Simulation summary

| Compound | Symmetry | Case | Method | Remark | Result |
|---|---|---|---|---|---|
| NiMn2O8 | P-3, no. 147 | spins up-up-down | DFT-HSE06 | doubtful: the k-mesh, or the interpolation on it, may be too coarse | energy relative to the FM-initialized state 2.836 meV per Ni atom |
| C2N4O4Te3 | C2/c, no. 15 | +2.4% uniaxial strain along [010] | rVV10 | - | ΔE vs. the undeformed cell 1.715 meV per atom; uniaxial tensile stress (negative in compression) 1.250 GPa |